{"compound": "a Si dangling bond (backed by one Ge, one O and one Si) with added O near the interface of HfO2/SiO2 on Si0.75Ge0.25(001) strained to Si", "system": "0.6 Å into the Si0.75Ge0.25 from interface 1, the upper (001) face of Si0.75Ge0.25 against SiO2", "method": "DFT-r2SCAN", "remark": "one site in one model; the site was built around H, so may be tight; a lower structure may be missing; not checked against measurements", "O binding energy at fixed charge state q = 0 (free-atom reference, positive = bound) [eV]": 5.82}
{"compound": "a regular Si-Si bond with added O near the interface of nitrided SiO2 on Si(001)", "system": "1.2 Å into the Si from interface 1", "method": "DFT-r2SCAN", "remark": "one site in one model; not checked against measurements", "O binding energy at fixed charge state q = 0 (free-atom reference, positive = bound) [eV]": 7.33, "binding energy relative to an isolated O atom with the Fermi level at the Si valence band maximum (positive = bound) [eV]": 7.33, "oxygen binding energy referenced to the free atom for a Fermi level in the middle of the silicon band gap (positive when bound) [eV]": 7.33, "oxygen binding energy referenced to the free atom for a Fermi level at the silicon conduction band edge (positive when bound) [eV]": 7.33}